Computed values

[r2SCAN+rVV10] (0001)-oriented α-quartz SiO2 with 2 Cl in place of each of 7.0 O atoms per nm² of its originally bare, siloxane-bridged surface, 1.44 nm² slab cell (remark: a rebuilt layer, which a real surface needn't reach): mean QTAIM (Bader) atomic charge in the starting surface, surface Si subsequently bonded to 1 added Cl = 3.35 e, mean Bader charge of surface Si bonded to 1 added Cl, after modification = 3.29 e, average backbond length to O before the modification for surface Si bound to 1 of the added Cl (intact backbonds only) = 1.615 Å, mean Si–O back-bond length after modification, intact back bonds of surface Si bonded to 1 added Cl = 1.623 Å
[r2SCAN+rVV10] AlN(10-10), with one OH on each top Al and one H on each top N, after replacing 4.3 OH per nm² by F, 0.93 nm² slab cell (remark: the starting surface has a lower form): mean QTAIM (Bader) atomic charge in the starting surface, surface Al subsequently bonded to 1 added F = 2.52 e, mean Bader charge of surface Al bonded to 1 added F, after modification = 2.53 e, average backbond length to N before the modification for surface Al bound to 1 of the added F (intact backbonds only) = 1.893 Å, mean Al–N back-bond length after modification, intact back bonds of surface Al bonded to 1 added F = 1.887 Å
[r2SCAN+rVV10] OH-bearing a-Al2O3 + 1.8 HCl(ads)/nm² in a rearranged geometry, 1.11 nm² slab cell (remark: a rebuilt layer, which a real surface needn't reach; one patch of a glass that a learned potential made): mean QTAIM (Bader) atomic charge in the starting surface, surface O subsequently bonded to 1 added H = -1.71 e, mean Bader charge of surface O bonded to 1 added H, after modification = -1.50 e, average backbond length to Al before the modification for surface O bound to 1 of the added H (intact backbonds only) = 1.918 Å, mean O–Al back-bond length after modification, intact back bonds of surface O bonded to 1 added H = 1.869 Å
[r2SCAN+rVV10] rearranged fluorinated monoclinic HfO2(-111) with surface F, after 2-for-1 replacement of oxygen by fluorine (2.3 O replaced per nm²), 1.31 nm² slab cell (remark: a rebuilt layer, which a real surface needn't reach): average Bader charge before modification on lifted surface Hf bonded to 2 added F = 2.77 e, post-modification mean Bader charge, lifted surface Hf bonded to 2 added F = 2.87 e
[r2SCAN+rVV10] initially unpassivated NiAl(110) with fluorine adsorbed to an areal density of 26.0 atoms/nm², 0.92 nm² slab cell (remark: a rebuilt layer, which a real surface needn't reach): average Bader charge before modification on lifted surface Al bonded to 3 added F = 1.68 e, post-modification mean Bader charge, lifted surface Al bonded to 3 added F = 2.24 e, average length of the intact Al–Ni back bonds before surface modification (lifted surface Al bonded to 3 added F) = 2.482 Å, mean interatomic distance r(Al–Ni) in the modified structure for intact back bonds of outward-displaced surface Al coordinated by 3 added F = 2.438 Å
[r2SCAN+rVV10] OH-bearing a-Ta2O5 + 4.7 HF(ads)/nm² in a rearranged geometry, 1.27 nm² slab cell (remark: a rebuilt layer, which a real surface needn't reach; one patch of a glass that a learned potential made): mean QTAIM (Bader) atomic charge in the starting surface, surface O subsequently bonded to 1 added H = -1.20 e, mean Bader charge of surface O bonded to 1 added H, after modification = -1.23 e, average backbond length to Ta before the modification for surface O bound to 1 of the added H (intact backbonds only) = 1.963 Å, mean O–Ta back-bond length after modification, intact back bonds of surface O bonded to 1 added H = 2.070 Å
[r2SCAN+rVV10] initially bare β-Si3N4(10-10), after replacing 1.5 N per nm² by 3 Cl each, 1.32 nm² cell (remark: a rebuilt layer, which a real surface needn't reach): mean QTAIM (Bader) atomic charge in the starting surface, surface Si subsequently bonded to 1 added Cl = 3.15 e, mean Bader charge of surface Si bonded to 1 added Cl, after modification = 3.17 e, average backbond length to N before the modification for surface Si bound to 1 of the added Cl (intact backbonds only) = 1.727 Å, mean Si–N back-bond length after modification, intact back bonds of surface Si bonded to 1 added Cl = 1.709 Å
[r2SCAN+rVV10] clean (110) surface of InP following HF adsorption to a coverage of 2.0 molecules/nm², 1.47 nm² slab cell (remark: a rebuilt layer, which a real surface needn't reach): mean QTAIM (Bader) atomic charge in the starting surface, surface P subsequently bonded to 1 added H = -0.82 e, mean Bader charge of surface P bonded to 1 added H, after modification = -0.01 e, average backbond length to In before the modification for surface P bound to 1 of the added H (intact backbonds only) = 2.509 Å, mean P–In back-bond length after modification, intact back bonds of surface P bonded to 1 added H = 2.538 Å
[r2SCAN+rVV10] GaN(0001) (initially 0.75 ML OH + 0.25 ML H2O filling the Ga top sites) with 5.7 Cl atoms per nm² in place of OH, 1.05 nm² slab cell (remark: a rebuilt layer, which a real surface needn't reach; the polar slab has an unscreened field; the starting surface has a lower form): mean QTAIM (Bader) atomic charge in the starting surface, surface Ga subsequently bonded to 1 added Cl = 1.74 e, mean Bader charge of surface Ga bonded to 1 added Cl, after modification = 1.66 e, average backbond length to N before the modification for surface Ga bound to 1 of the added Cl (intact backbonds only) = 1.936 Å, mean Ga–N back-bond length after modification, intact back bonds of surface Ga bonded to 1 added Cl = 1.945 Å
[r2SCAN+rVV10] F-adsorbed Al(111) (θ = 7.3 F/nm², initially adsorbate-free surface), 0.83 nm² slab cell (remark: a rebuilt layer, which a real surface needn't reach): mean QTAIM (Bader) atomic charge in the starting surface, surface Al subsequently bonded to 1 added F = 0.01 e, mean Bader charge of surface Al bonded to 1 added F, after modification = 0.42 e, avg. Al-Al back bond length, surface before modification, intact bonds, surface Al with 1 added F = 2.836 Å, post-modification average Al–Al back-bond distance (unbroken bonds) at surface Al sites with 1 added F = 2.838 Å
[r2SCAN+rVV10] initially clean cubic TaN(100) with 5.2 nm⁻² of N replaced, each by 3 F, 0.77 nm² slab cell (remark: a rebuilt layer, which a real surface needn't reach; r2SCAN+rVV10's magnetism here may be an artefact; the slab may be too thin; the starting surface has a lower form): average Bader charge before modification on lifted surface Ta bonded to 1 added F = 1.65 e, post-modification mean Bader charge, lifted surface Ta bonded to 1 added F = 1.52 e, average length of the intact Ta–N back bonds before surface modification (lifted surface Ta bonded to 1 added F) = 2.250 Å, mean interatomic distance r(Ta–N) in the modified structure for intact back bonds of outward-displaced surface Ta coordinated by 1 added F = 2.171 Å
[r2SCAN+rVV10] hydroxylated rutile SnO2(110), with 4.7 terminal OH and 4.7 bridging OH per nm², after replacing 9.3 OH per nm² by F, 1.29 nm² slab cell (remark: sensitive to the slab's thickness): mean QTAIM (Bader) atomic charge in the starting surface, surface Sn subsequently bonded to 1 added F = 2.60 e, mean Bader charge of surface Sn bonded to 1 added F, after modification = 2.65 e, average backbond length to O before the modification for surface Sn bound to 1 of the added F (intact backbonds only) = 2.078 Å, mean Sn–O back-bond length after modification, intact back bonds of surface Sn bonded to 1 added F = 2.089 Å
[r2SCAN+rVV10] a rearranged form of fluorinated β-Ga2O3(010), with terminal F and bridging F, after replacing 2.9 O per nm² by 2 F each, 1.37 nm² cell (remark: a rebuilt layer, which a real surface needn't reach): mean QTAIM (Bader) atomic charge in the starting surface, surface Ga subsequently bonded to 1 added F = 2.03 e, mean Bader charge of surface Ga bonded to 1 added F, after modification = 2.07 e, average bond length d_avg of unbroken back bonds to F and O (pre-modification, surface Ga that bonds to 1 added F) = 1.945 Å, mean interatomic distance along the retained back-bonds between surface Ga bound to 1 newly introduced F and its F and O neighbours, following modification = 1.938 Å
[r2SCAN+rVV10] S-adsorbed Ni(111) (θ = 9.6 S/nm², initially adsorbate-free surface), 0.62 nm² slab cell (remark: a rebuilt layer, which a real surface needn't reach; its electronic state is in doubt): mean QTAIM (Bader) atomic charge in the starting surface, surface Ni subsequently bonded to 1 added S = 0.02 e, mean Bader charge of surface Ni bonded to 1 added S, after modification = 0.10 e, avg. Ni-Ni back bond length, surface before modification, intact bonds, surface Ni with 1 added S = 2.449 Å, post-modification average Ni–Ni back-bond distance (unbroken bonds) at surface Ni sites with 1 added S = 2.465 Å
[r2SCAN+rVV10] initially bare Si(100), with buckled dimers (p(2×2)), after adsorbing 1.7 HBr per nm², 1.18 nm² cell: mean QTAIM (Bader) atomic charge in the starting surface, surface Si subsequently bonded to 1 added Br = 0.32 e, mean Bader charge of surface Si bonded to 1 added Br, after modification = 0.53 e, avg. Si-Si back bond length, surface before modification, intact bonds, surface Si with 1 added Br = 2.369 Å, post-modification average Si–Si back-bond distance (unbroken bonds) at surface Si sites with 1 added Br = 2.373 Å
[r2SCAN+rVV10] HF-adsorbed fluorinated m-ZrO2(-111) (rearranged, with surface F, 3.0 HF/nm²), 1.33 nm² slab cell (remark: a rebuilt layer, which a real surface needn't reach): mean QTAIM (Bader) atomic charge in the starting surface, surface Zr subsequently bonded to 1 added F = 2.75 e, mean Bader charge of surface Zr bonded to 1 added F, after modification = 2.79 e, average bond length d_avg of unbroken back bonds to F and O (pre-modification, surface Zr that bonds to 1 added F) = 2.167 Å, mean interatomic distance along the retained back-bonds between surface Zr bound to 1 newly introduced F and its F and O neighbours, following modification = 2.188 Å
[r2SCAN+rVV10] initially bare bixbyite Y2O3(111) surface at an adsorbed HF coverage of 3.1 nm⁻², 1.94 nm² slab cell: mean QTAIM (Bader) atomic charge in the starting surface, surface Y subsequently bonded to 1 added F = 2.19 e, mean Bader charge of surface Y bonded to 1 added F, after modification = 2.25 e, average backbond length to O before the modification for surface Y bound to 1 of the added F (intact backbonds only) = 2.258 Å, mean Y–O back-bond length after modification, intact back bonds of surface Y bonded to 1 added F = 2.309 Å
[r2SCAN+rVV10] clean p(2×2)-reconstructed Ge(100) surface with asymmetric (buckled) dimers after uptake of 6.3 N atoms/nm², 1.28 nm² slab cell (remark: a rebuilt layer, which a real surface needn't reach): average Bader charge before modification on lifted surface Ge bonded to 2 added N = 0.03 e, post-modification mean Bader charge, lifted surface Ge bonded to 2 added N = 1.12 e
[r2SCAN+rVV10] initially bare bixbyite In2O3(111) surface at an adsorbed HBr coverage of 3.4 nm⁻², 1.78 nm² slab cell: mean QTAIM (Bader) atomic charge in the starting surface, surface In subsequently bonded to 1 added Br = 1.89 e, mean Bader charge of surface In bonded to 1 added Br, after modification = 1.90 e, average backbond length to O before the modification for surface In bound to 1 of the added Br (intact backbonds only) = 2.151 Å, mean In–O back-bond length after modification, intact back bonds of surface In bonded to 1 added Br = 2.193 Å
[r2SCAN+rVV10] H-adsorbed Ir(100) (θ = 27.2 H/nm², initially adsorbate-free surface), 1.18 nm² slab cell: mean QTAIM (Bader) atomic charge in the starting surface, surface Ir subsequently bonded to 4 added H = -0.06 e, mean Bader charge of surface Ir bonded to 4 added H, after modification = 0.12 e, avg. Ir-Ir back bond length, surface before modification, intact bonds, surface Ir with 4 added H = 2.673 Å, post-modification average Ir–Ir back-bond distance (unbroken bonds) at surface Ir sites with 4 added H = 2.723 Å
[r2SCAN+rVV10] hydroxylated anatase TiO2(001), with 4.7 terminal OH per nm², after adsorbing 0.8 HF per nm², 1.28 nm² cell (remark: a rebuilt layer, which a real surface needn't reach): mean QTAIM (Bader) atomic charge in the starting surface, surface O subsequently bonded to 1 added H = -1.17 e, mean Bader charge of surface O bonded to 1 added H, after modification = -1.19 e
[r2SCAN+rVV10] diamond (100) surface, initially bare with (2×1) symmetric dimers, with 15.8 × 10¹⁴ O atoms/cm² adsorbed, 1.01 nm² slab cell (remark: a rebuilt layer, which a real surface needn't reach; r2SCAN+rVV10's magnetism here may be an artefact): mean QTAIM (Bader) atomic charge in the starting surface, surface C subsequently bonded to 1 added O = -0.02 e, mean Bader charge of surface C bonded to 1 added O, after modification = 0.70 e, avg. C-C back bond length, surface before modification, intact bonds, surface C with 1 added O = 1.531 Å, post-modification average C–C back-bond distance (unbroken bonds) at surface C sites with 1 added O = 1.556 Å
[r2SCAN+rVV10] initially unpassivated RuAl(110) with hydrogen adsorbed to an areal density of 8.0 atoms/nm², 1.00 nm² slab cell (remark: r2SCAN+rVV10's magnetism here may be an artefact): mean QTAIM (Bader) atomic charge in the starting surface, surface Ru subsequently bonded to 2 added H = -1.83 e, mean Bader charge of surface Ru bonded to 2 added H, after modification = -1.51 e, average backbond length to Al before the modification for surface Ru bound to 2 of the added H (intact backbonds only) = 2.577 Å, mean Ru–Al back-bond length after modification, intact back bonds of surface Ru bonded to 2 added H = 2.599 Å
[r2SCAN+rVV10] initially bare CoSi2(111), ending in a Si-Co-Si trilayer, after adsorbing 0.9 H per nm², 1.10 nm² cell: mean QTAIM (Bader) atomic charge in the starting surface, surface Si subsequently bonded to 1 added H = 0.41 e, mean Bader charge of surface Si bonded to 1 added H, after modification = 0.78 e, average backbond length to Co before the modification for surface Si bound to 1 of the added H (intact backbonds only) = 2.264 Å, mean Si–Co back-bond length after modification, intact back bonds of surface Si bonded to 1 added H = 2.250 Å